With PET-MAD-S 1.6 (machine-learned potential), we obtain for Y4Au3Zn in P4/mmm, no. 123 a shear modulus (Hill average) of 31.00 GPa, a Young's modulus (Hill average) of 81.92 GPa, an elastic constant C11 of 117.4 GPa, an elastic constant C12 of 57.51 GPa, an elastic constant C13 of 56.90 GPa and an elastic constant C33 of 110.7 GPa. Calculations on B2PAs in P-4m2 (at 4 GPa) with DFT (r2SCAN) (remark: without LO-TO splitting) yield a highest zone-center phonon of 785 cm⁻¹. With r²SCAN+D3(BJ)-ATM, we obtain for KRhTe2 in P-3m1, no. 164 (remark: doubtful) a static dielectric constant of 14. With DFT-PBEsol, we obtain for wurtz-kesterite Cu2ZnSiS4 (uniaxially strained by +2% along [100], zero transverse strain) a lowest optical phonon at the zone centre (negative if imaginary) of 69.16 cm⁻¹, a mean electronic relative permittivity of 7.786 and a long-wavelength refractive index (mean over directions) of 2.790. Calculations on Hg2Mg4S3Se3 in P3m1 with SevenNet-0 (machine-learned potential) yield a lowest optical phonon at the zone centre (negative if imaginary) of 21.02 cm⁻¹. With optB86b-vdW, we obtain for Zr3Al in Pmmn, no. 59 (constrained to the Zr3Sn lattice) (remark: doubtful: the average over energy may be far from the value at the Fermi level itself, and can even change the other way) a density of states within about 0.2 eV of the Fermi level of 1.005 states/eV per atom. Calculations on chalcopyrite GaAlN2 with hybrid DFT (HSE06) yield a computed band gap of 4.2 eV. Calculations on V2Zn2C in R-3m, no. 166 with DFT-PBEsol yield a lowest optical phonon at the zone centre (negative if imaginary) of 91.10 cm⁻¹, a resistivity from phonons at 300 K (in the basal plane) of 44.62 μΩ cm, a resistivity from phonons at 300 K (along c) of 49.26 μΩ cm, an electron-phonon coupling constant λ of 0.380 and an electrons' mean free path at 300 K of 3.822 nm.